Simulation summary

transition-state theory on rev-vdW-DF2//r2SCAN+rVV10 (no better than guessing on published processes) run on clean Si(100)-p(2×2) with buckled dimers vs. amorphous SiO2 with 4.1 OH/nm², initial uptake of BCl3 with no inhibitor, 10 Pa precursor partial pressure (remark: this method missed its lab check on sticking probabilities; first steps on ideal surfaces, not a film's selectivity; one patch of a glass that a learned potential made; the slab has a lower form; this approach missed its lab check on selectivity; uptake on bare Si may be too high) finished: log10 of the uptake rate on bare Si over that on SiO2 (400 °C) = 0.5